Calculated properties

compound & system & functional & remark & result \\
\hline
surface decomposition of CHOH* to HCO* + H* on the Al termination of NiAl(100) & - & rev-vdW-DF2 & this method missed its lab check & reaction barrier measured from the adsorbed reactant 0.45 eV \\
reaction SiH3CH3* → CH3* + SiH3* on Ru/Si-terminated CsCl-type RuSi(110) precovered with 8.2 CH3 per nm² & in-plane cell area 0.97 nm² & optB88-vdW//rev-vdW-DF2 & the same calculation in rev-vdW-DF2 missed its lab check on clean surfaces' barriers; the surface itself rearranges; the layer rearranges into a higher form than its reference, and a lower one may exist; the saddle has no imaginary mode on a rigid slab; the saddle is mainly another motion than the bond's breaking & reaction barrier measured from the adsorbed reactant 2.21 eV; reverse activation barrier from the separately adsorbed products 1.10 eV \\